{"compound": "hexagonal La2O3", "space_group": "P-3m1", "system": "interstitial N", "method": "r2SCAN with HSE06 band edges", "remark": "a lower state may be missing; the guest may have taken a host atom's site; a further charge may be stable", "lowest stable charge state [e]": -3}